transition-state theory on rev-vdW-DF2//r2SCAN+rVV10 gives the etch step (*Si)SiCl3 → *SiCl + SiCl2(g) (SiCl2 leaving) on Si(111) capped by a monolayer of H, one on each topmost Si (surface unit cell of 1.15 nm²) (remark: r2SCAN+rVV10 missed its lab check on barriers) a log10 of the rate constant of the barrier-crossing step at 25 °C, with k in s⁻¹ of -14.9, a log10 of the rate constant of the barrier-crossing step at 250 °C, with k in s⁻¹ of -2.8 and a log10 of the rate constant of the barrier-crossing step at 600 °C, with k in s⁻¹ of 3.6.
transition-state theory on RPBE//r2SCAN+rVV10 predicts that the etch step (*NH)2(*O)SiF + HF(g) + H2O(g) → (*NH)(*O)SiF2···*NH2 + H2O(g) (HF adding across the Si-N back bond, with H2O as the proton's relay; NH in place of two of the site's O neighbours) on silanol-terminated alpha-cristobalite SiO2 (101) surface, 4.9 OH nm⁻², all single silanols (surface unit cell of 1.63 nm²) (remark: r2SCAN+rVV10 missed its lab check on barriers) has a log10 k (k in s⁻¹) at 25 °C, starting from the adsorbed state of -4.8, a log10 k (k in s⁻¹) at 250 °C, starting from the adsorbed state of 2.2 and a log10 k (k in s⁻¹) at 600 °C, starting from the adsorbed state of 5.9.